tantalum molybdenum nitride (Ta2MoN3) (P-6m2), P = 4 GPa / GGA-PBEsol / calculated band gap: 0.00 eV
ZrPCl (P3m1), -2.4% biaxial strain in the (0001) plane / GW (G0W0@PBE) / calculated band gap: 2.09 eV
Pb2AlTaO6 (P4/mmm) / LAK / calculated band gap: 2.16 eV
NbW3Se5Te3 (Cm) / PBE+D3(BJ) / calculated band gap: 0.00 eV
Na3AsS4 (P-421c), -2.4% biaxial strain in the (100) plane / HSE06@PBE / calculated band gap: 2.43 eV
Ga3B2N5 (I-4m2) / TPSS / calculated band gap: 2.74 eV
Fe4AsP (P21/m), ferromagnetic / r²SCAN / calculated band gap: 0.00 eV
iron palladium boride (FePdB2) (Amm2), in the FeNiB2 lattice / GGA-PBEsol / calculated band gap: 0.00 eV
barium calcium titanium oxide (BaCaTi2O6) (Fm-3m) / GGA-PBE / calculated band gap: 1.82 eV
enargite-type copper thiophosphate, under +2.25% shear between [100] and [001] / GGA-PBEsol / calculated band gap: 1.04 eV
barium monoferrite (P6322) / GGA-PBEsol / calculated band gap: 1.57 eV
Hf3S4Se2 (P-3m1), +2% biaxial strain in the (0001) plane, other dimensions held / PBE+D3(BJ) / calculated band gap: 0.40 eV
zirconium molybdenum silicide (ZrMoSi2) (R-3m) / SCAN / calculated band gap: 0.00 eV
Al2GaPAs2 (Immm), at 2 GPa / GGA-PBEsol / calculated band gap: 0.00 eV
Be4Se3S (P-43m), -1% biaxial strain in the (111) plane / GLLB-SC / calculated band gap: 4.09 eV
Tl3AsSe2S (Cm) / GW (G0W0@PBE) / calculated band gap: 1.45 eV
Ti-W-Mo-Ni compound TiWMoNi (F-43m) / GGA-PBE / calculated band gap: 0.00 eV
CuAu-ordered GaAlN2 (P-4m2), uniaxially strained by -3% along [001] / WC / calculated band gap: 2.70 eV
HfGeO4 (Pc) / DFT-LDA / calculated band gap: 3.86 eV
B2 TiPt (Pm-3m), at 9 GPa / GGA-PBEsol / calculated band gap: 0.00 eV
NaCrP2S7 (C2), +1.2% biaxial strain parallel to (001) / PBE0 / calculated band gap: 3.52 eV
cadmium indium selenide (I-42m) / LAK / calculated band gap: 1.47 eV; vs expt.: CdIn2Se4 (phase not stated): band gap = 1.51 eV (indirect)
strontium aluminum zirconium oxide (SrAl2ZrO6) (R32), P = 4 GPa / HSE06@PBE / calculated band gap: 5.59 eV
PtWS4 (P2/m) / rev-vdW-DF2 / calculated band gap: 0.00 eV